Compound	Space group	Method	Static εr	expt.
AlInZnSe4	No. 82	r²SCAN and r²SCAN+rVV10	9.4	-
C7H7MgNO6	No. 15	r²SCAN and r²SCAN+rVV10	4.5	-
Mn(PF6)2	P-1	r²SCAN+U+rVV10 and HSE06	4.5	-
thortveitite-type In2Si2O7	-	r2SCAN	8.7	-
RbFe3(SeO4)2(OH)6	R-3m	r²SCAN+U and HSE06	7.9	-
ilmenite-type MnNiO3	-	PBEsol+U	12.9	-
Al2MgTe2Se2	No. 5	r²SCAN and r²SCAN+rVV10	8.1	-
Cu3TeS3Cl	No. 160	r2SCAN	11.5	-
ZnMgS2	No. 26	r2SCAN	7.4	-
BaLa2Se4	I-42d	r²SCAN and r²SCAN+rVV10	19.5	-
chalcopyrite SnMgP2	-	r2SCAN	10.7	-
BiRb3O3	No. 198	r2SCAN	7.5	-
KH7C3O3	C2/m	r²SCAN and r²SCAN+rVV10	4.3	-
Bi2Se2S	Pnma	r²SCAN and r²SCAN+rVV10	68.6	-
Al8BeMg3O16	No. 186	r2SCAN	8.0	-
Fe2WO6	Pbcn	r²SCAN+U and HSE06	40.2	-
K4SiO4	No. 14	r2SCAN	7.1	-
CaCO3-IIIb	-	r2SCAN	8.1	CaCO3 (calcite, R-3c): static permittivity 8.67
vacancy-ordered double perovskite ZrRb2Cl6	-	r²SCAN and r²SCAN+rVV10	6.7	-
C2H14F2Fe2N2O10S2	No. 2	r²SCAN+U+rVV10 and HSE06	5.8	-
Ru2NiSr6O12	No. 12	r²SCAN+U and HSE06	17.7	-
K2Co3V2O8(OH)2	C2/m	r²SCAN+U and HSE06	8.2	-
Na7Al(CO3)2(HCO3)2F4	No. 2	r2SCAN	5.3	-
Pb3FeF9·H2O	P-1	r²SCAN+U and HSE06	27.3	-
HgAg2GeS4	No. 7	r2SCAN	12.8	-
SmBS3	No. 33	r2SCAN	13.7	-
WBi6O12	No. 148	r2SCAN	51.0	-
CdBa2As2	No. 36	r²SCAN and r²SCAN+rVV10	17.1	-
Ba2BiAlSe5	Cmc21	r²SCAN and r²SCAN+rVV10	19.6	-
trigonal Cs3Sb2Cl9	No. 164	r²SCAN and r²SCAN+rVV10	10.7	-
BaPtAs2O8	No. 12	r2SCAN	10.4	-
ZnS	No. 156	r2SCAN	8.5	ZnS (sphalerite, F-43m): static permittivity 8.3 (mineral)